bare wurtzite ZnO(10-10), ordered monolayer of the thiol C6H6S (R-SH → RS* + H*, R = phenyl, H* on a surface anion), 2.39 molecules per nm², 2 per cell / rev-vdW-DF2 (remark: this kind of calculation missed its lab check; such changes were mostly too negative) / surface-dipole contribution to the work function change on coating (vacuum-level step, no band bending): -0.43 eV
β-Ga2O3 (space group C2/m), H-Li pair (H_i–Li_Ga), Ga site with 4 O ligands, mean bond length 1.84 Å, net spin moment 1 μB when the charge is +2 and 2 μB when it is +1 / r2SCAN (remark: the same atoms are lower as another defect; one charge would lose its carrier to a band) / generalised configuration coordinate offset ΔQ between the +2 and +1 charge states: 3.76 amu^½ Å / maximum ionic displacement between the +2 and +1 charge states: 0.54 Å
C (space group Fd-3m), O on C's site, net spin 0 μB at charge 0 and 1 μB at charge -1 / DD-r2SCAN (remark: the spin is unsure; may be a broken-symmetry spin state; such values missed their lab check) / vertical emission energy for radiative capture of an electron by the defect in charge state 0: 1.06 eV / vertical excitation energy from the defect level to the CBM, initial charge state -1: 1.45 eV / photon energy of vertical emission on hole capture at charge -1, if radiative: 4.14 eV / vertical photoionization energy for hole emission from charge state 0: 4.52 eV
Ga_i in amorphous Ta40W35Si25, relaxed from the largest voids, site-averaged / r2SCAN (remark: a learned potential made the glass) / QTAIM charge of Ga at the saddle point of the hop with the smallest migration barrier: -0.46 e / Bader volume of Ga at the saddle point of the lowest-barrier hop: 15.2 Å^3 / local magnetic moment of Ga at the transition state of the lowest-barrier jump: 0 μB / distance from Ga to its nearest atom at the easiest hop's saddle: 2.37 Å
cleavage of the Si–C bond in Si(OH)F2-CH3, a molecular model of low-k organosilicate glass, by the NH2O⁻ ion in water, associative attack at 1 molar etchant, with 3 more water molecules included explicitly / LC-ωPBE-D3(BJ)/SMD//B3LYP-D4 (remark: this method missed its lab check; the change with temperature is unreliable) / log10 of the Eyring rate constant per bond (s⁻¹) at 80 °C and 1 M etchant: -5.6
sinoite (N2OSi2), Fe on the Si site (Fe_Si), overall spin moment 4 μB when the defect charge is 0, 5 μB when it is -1 / HSE06 (remark: such values missed their lab check) / spectral width of the emission at T = 0 K (e⁻ capture, initial q = 0): 0.59 eV
4H-CSi (space group P63mc), vacancy-F pair (Va_Si–F_C), 4H polytype, charge state 0, C1 symmetry, close to Cs / r2SCAN / mean F–Si distance (defect F to 2 Si neighbours): 1.913 Å / net μ_spin: 1 μB
amorphous In-Ga-Zn oxide (In:Ga:Zn = 2:3:1), O atom (of a hydroxyl; neighbours Zn at 1.97 Å (which has 4 O), In at 2.14 Å (5 O), In at 2.55 Å (6 O); H at 0.974 Å; 0.97 Å from the defect) at interstitial H (charge +1; as a hydroxyl; nearest metals Zn at 2.3 Å, Ga at 2.6 Å, In at 2.6 Å, In at 2.7 Å and Ga at 2.9 Å) / r2SCAN ΔSCF (remark: a learned potential made the glass; without the cell's charged background, about 0.2 eV higher per unit of positive charge) / ΔBE(O 1s) relative to the O mean in the defect-free film: 1.50 eV
Si, Cr-Zn pair (Cr_i–Zn_Si), overall spin moment 3 μB when the defect charge is +1, 4 μB when it is 0 / DD-r2SCAN (remark: such barriers missed their lab check, and real ones can be far lower) / Marcus barrier height for electron trapping at the defect with charge +1: 1.18 eV / classical hole-capture energy barrier from the crossing of the configuration-coordinate curves, initial charge 0: 0.45 eV / Eb (Marcus), hole capture, q = 0: 0.31 eV
orthorhombic CN4Si2 (space group Aea2), Be on the C site (Be_C), atoms exchanged with reservoirs of the pure elements / r2SCAN with HSE06 band edges (remark: not converged with the cell's size; not checked against measurements) / formation energy (EF = Eg/2): 2.06 eV / ground-state defect charge for EF − EV = Eg/2: -1 e
alpha-quartz O2Si (space group P3221), Na-Zr pair (Na_i–Zr_Si), charge 0, spin 1/2, about C1 symmetry, nucleus: Na with 6 O at 2.14 to 2.47 Å, part of the defect, 3.16 Å from the atom with the most spin / HSE06 (remark: this charge is never the stable one; the sign means little, as η is near 1) / CQ(²³Na): 5.46 MHz / electric field gradient asymmetry parameter: 0.97
bare W(110), surface W atom (bonded to 10 W, and to Hf of the adsorbate; level with the adsorbate-free surface's top heavy atom; one of 2 alike) beside intact adsorbed HfCp(NMe2)3, coverage 0.88 per nm² / r2SCAN ΔSCF on r2SCAN+rVV10 geometries (remark: its lab check passed, but had no case like this; partly dissociated, with a bond stretched by over 18%) / EB(W 4f7/2) (EF = 0, calibrated to one experimental line): 30.88 eV / W 4f7/2 BE shift from the substrate signal: -0.51 eV / W 4f7/2 XPS shift due to initial-state effects, measured from the substrate's own peak: -0.38 eV / core-hole screening contribution to the W 4f7/2 BE shift relative to the substrate signal: -0.13 eV